Mg<sub>2</sub>Zn<sub>2</sub>S<sub>3</sub>Se (P3m1), +2.4% biaxial strain in the (10-10) plane | MACE-MPA-0 (machine-learned potential) | strain-induced change in total energy: 7.795 meV per atom | mean in-plane stress σ<sub>∥</sub> (positive = tensile): 2.255 GPa